formula & system & theory & remark & energy of the transition state relative to the gas-phase reactant [eV] & energy of the transition state less that on the clean surface, both relative to the gas [eV] \\
\hline
reaction Ru(CH2CHCHCH2)(PhEt)* → Ru(CH2CHCHCH)(PhEt)* + H* on Ru(0001) precovered with 7.5 O per nm² & 1.59 nm² cell, PhEt: ethylbenzene & r2SCAN+rVV10//rev-vdW-DF2 & the same calculation in rev-vdW-DF2 missed its lab check on clean surfaces' barriers; the barrier may be far too high, as the path may not begin at the reactant's lowest pose & -2.02 & 1.54 \\